DFT results

| Crystal | Space group | Theory | Electronic density of states near the Fermi level (within about 0.2 eV) [states/eV per atom] | Shear modulus (VRH average) [GPa] | Isotropic Young's modulus in the Voigt–Reuss–Hill (VRH) scheme [GPa] | Elastic tensor component C11 [GPa] | Elastic tensor component C12 [GPa] | Elastic tensor component C44 [GPa] |
|---|---|---|---|---|---|---|---|---|
| Zr3GaC | Pm-3m, #221 | r²SCAN | 0.432 | 81.67 | 205.8 | 292.9 | 67.77 | 65.75 |